Calculated properties

Mn4V3Ge (space group Pmmm, orthorhombic) by DFT (r2SCAN) => plasma frequency 3.28 eV, rms Fermi velocity 4.31 ×10⁵ m/s, resistivity times mean free path 21.4 ×10⁻¹⁶ Ω m², lowest plasma frequency 2.74 eV, highest plasma frequency 4.07 eV, resistivity times mean free path along best axis 15.8 ×10⁻¹⁶ Ω m²
ZnHf2Sb (space group P2_1/m, monoclinic) by DFT (r2SCAN) => plasma frequency 3.69 eV, rms Fermi velocity 4.92 ×10⁵ m/s, resistivity times mean free path 18.6 ×10⁻¹⁶ Ω m², lowest plasma frequency 2.75 eV, highest plasma frequency 4.56 eV, resistivity times mean free path along best axis 12.3 ×10⁻¹⁶ Ω m²
SnGa7 (space group Fm-3m, cubic) by DFT (r2SCAN) => plasma frequency 10.90 eV, rms Fermi velocity 14.6 ×10⁵ m/s, resistivity times mean free path 6.47 ×10⁻¹⁶ Ω m²
CuNi (space group C2/m, monoclinic) by DFT (r2SCAN) => plasma frequency 4.56 eV, rms Fermi velocity 3.91 ×10⁵ m/s, resistivity times mean free path 9.81 ×10⁻¹⁶ Ω m², lowest plasma frequency 3.82 eV, highest plasma frequency 5.21 eV, resistivity times mean free path along best axis 7.14 ×10⁻¹⁶ Ω m²
ordered LaNiIn0.5Al0.5 (space group Cm, monoclinic) by DFT (r2SCAN) => plasma frequency 2.91 eV, rms Fermi velocity 3.73 ×10⁵ m/s, resistivity times mean free path 23.4 ×10⁻¹⁶ Ω m², lowest plasma frequency 2.57 eV, highest plasma frequency 3.30 eV, resistivity times mean free path along best axis 18.1 ×10⁻¹⁶ Ω m²
PdCo4Hf5 (space group P4/mmm, tetragonal) by DFT (r2SCAN) => plasma frequency 3.55 eV, rms Fermi velocity 3.82 ×10⁵ m/s, resistivity times mean free path 16.5 ×10⁻¹⁶ Ω m², lowest plasma frequency 1.22 eV, highest plasma frequency 4.26 eV, resistivity times mean free path along best axis 11.6 ×10⁻¹⁶ Ω m²
Zn3AuCa4 (space group Pmm2, orthorhombic) by DFT (r2SCAN) => plasma frequency 4.49 eV, rms Fermi velocity 5.56 ×10⁵ m/s, resistivity times mean free path 14.5 ×10⁻¹⁶ Ω m², lowest plasma frequency 3.34 eV, highest plasma frequency 5.48 eV, resistivity times mean free path along best axis 10.2 ×10⁻¹⁶ Ω m²
Ga4InIr3Ca2 (space group P-4m2, tetragonal) by DFT (r2SCAN) => plasma frequency 4.11 eV, rms Fermi velocity 5.36 ×10⁵ m/s, resistivity times mean free path 16.4 ×10⁻¹⁶ Ω m², lowest plasma frequency 2.79 eV, highest plasma frequency 4.63 eV, resistivity times mean free path along best axis 12.9 ×10⁻¹⁶ Ω m²
Sn3AgCu4La2 (space group P-4m2, tetragonal) by DFT (r2SCAN) => plasma frequency 4.06 eV, rms Fermi velocity 6.24 ×10⁵ m/s, resistivity times mean free path 20.2 ×10⁻¹⁶ Ω m², lowest plasma frequency 3.15 eV, highest plasma frequency 4.45 eV, resistivity times mean free path along best axis 17.1 ×10⁻¹⁶ Ω m²
Co13La3B2 (space group P6/mmm, hexagonal) by DFT (r2SCAN) => plasma frequency 2.96 eV, rms Fermi velocity 2.20 ×10⁵ m/s, resistivity times mean free path 16.5 ×10⁻¹⁶ Ω m², lowest plasma frequency 2.73 eV, highest plasma frequency 3.37 eV, resistivity times mean free path along best axis 15.5 ×10⁻¹⁶ Ω m²
Y3Sc2Sn3 (space group P63/mcm) by DFT (r2SCAN) => plasma frequency 1.71 eV, rms Fermi velocity 2.51 ×10⁵ m/s, resistivity times mean free path 46.1 ×10⁻¹⁶ Ω m², lowest plasma frequency 1.68 eV, highest plasma frequency 1.77 eV, resistivity times mean free path along best axis 39.7 ×10⁻¹⁶ Ω m²
Ga2Zn3Sr2 (space group C2/m, monoclinic) by DFT (r2SCAN) => plasma frequency 3.99 eV, rms Fermi velocity 5.06 ×10⁵ m/s, resistivity times mean free path 17.5 ×10⁻¹⁶ Ω m², lowest plasma frequency 2.53 eV, highest plasma frequency 5.15 eV, resistivity times mean free path along best axis 11.9 ×10⁻¹⁶ Ω m²
In5Cu2Ba (space group Immm, orthorhombic) by DFT (r2SCAN) => plasma frequency 4.65 eV, rms Fermi velocity 7.79 ×10⁵ m/s, resistivity times mean free path 18.7 ×10⁻¹⁶ Ω m², lowest plasma frequency 4.09 eV, highest plasma frequency 5.36 eV, resistivity times mean free path along best axis 14.7 ×10⁻¹⁶ Ω m²
MoHf3B4 (space group Pm, monoclinic) by DFT (r2SCAN) => plasma frequency 3.64 eV, rms Fermi velocity 4.22 ×10⁵ m/s, resistivity times mean free path 17.4 ×10⁻¹⁶ Ω m², lowest plasma frequency 2.59 eV, highest plasma frequency 5.04 eV, resistivity times mean free path along best axis 9.43 ×10⁻¹⁶ Ω m²
CaAg2InS4 (space group I-42m) by DFT (r2SCAN) => plasma frequency 2.93 eV, rms Fermi velocity 6.74 ×10⁵ m/s, resistivity times mean free path 38.9 ×10⁻¹⁶ Ω m², lowest plasma frequency 0.37 eV, highest plasma frequency 3.57 eV, resistivity times mean free path along best axis 26.1 ×10⁻¹⁶ Ω m²
NiPdCuSn (space group I-4m2) by DFT (r2SCAN) => plasma frequency 6.61 eV, rms Fermi velocity 7.70 ×10⁵ m/s, resistivity times mean free path 9.55 ×10⁻¹⁶ Ω m², lowest plasma frequency 5.80 eV, highest plasma frequency 7.99 eV, resistivity times mean free path along best axis 6.89 ×10⁻¹⁶ Ω m²
Co3Y2 (space group Cmce, orthorhombic) by DFT (r2SCAN) => plasma frequency 1.74 eV, rms Fermi velocity 1.68 ×10⁵ m/s, resistivity times mean free path 30.4 ×10⁻¹⁶ Ω m², lowest plasma frequency 1.24 eV, highest plasma frequency 2.25 eV, resistivity times mean free path along best axis 18.1 ×10⁻¹⁶ Ω m²
Pt2CuSe4 (space group Fd-3m, cubic) by DFT (r2SCAN) => plasma frequency 3.18 eV, rms Fermi velocity 3.61 ×10⁵ m/s, resistivity times mean free path 19.0 ×10⁻¹⁶ Ω m²
Sn2Sr3N2 (space group P2_1/m, monoclinic) by r2SCAN+rVV10 => plasma frequency 2.59 eV, rms Fermi velocity 5.61 ×10⁵ m/s, resistivity times mean free path 42.1 ×10⁻¹⁶ Ω m², lowest plasma frequency 0.46 eV, highest plasma frequency 4.40 eV, resistivity times mean free path along best axis 14.6 ×10⁻¹⁶ Ω m²
NbFe4In (space group F-43m) by DFT (r2SCAN) => plasma frequency 2.39 eV, rms Fermi velocity 2.84 ×10⁵ m/s, resistivity times mean free path 26.8 ×10⁻¹⁶ Ω m², spin polarisation of current 58 %
MgN3O9 (space group Cc, monoclinic) by DFT (r2SCAN) => plasma frequency 0.37 eV, rms Fermi velocity 0.44 ×10⁵ m/s, resistivity times mean free path 177 ×10⁻¹⁶ Ω m², lowest plasma frequency 0.14 eV, highest plasma frequency 0.60 eV, resistivity times mean free path along best axis 72.4 ×10⁻¹⁶ Ω m²
Ca2Ir2AlSn3 (space group Cm) by DFT (r2SCAN) => plasma frequency 4.14 eV, rms Fermi velocity 5.86 ×10⁵ m/s, resistivity times mean free path 17.7 ×10⁻¹⁶ Ω m², lowest plasma frequency 3.47 eV, highest plasma frequency 5.03 eV, resistivity times mean free path along best axis 12.7 ×10⁻¹⁶ Ω m²
PtNiBaGe2 (space group I-4m2, tetragonal) by DFT (r2SCAN) => plasma frequency 4.47 eV, rms Fermi velocity 5.36 ×10⁵ m/s, resistivity times mean free path 13.9 ×10⁻¹⁶ Ω m², lowest plasma frequency 3.30 eV, highest plasma frequency 4.96 eV, resistivity times mean free path along best axis 10.8 ×10⁻¹⁶ Ω m²
ScYb2SbO6 (space group P2_1/c, monoclinic) by DFT (r2SCAN) => plasma frequency 0.63 eV, rms Fermi velocity 0.84 ×10⁵ m/s, resistivity times mean free path 196 ×10⁻¹⁶ Ω m², lowest plasma frequency 0.54 eV, highest plasma frequency 0.71 eV, resistivity times mean free path along best axis 161 ×10⁻¹⁶ Ω m²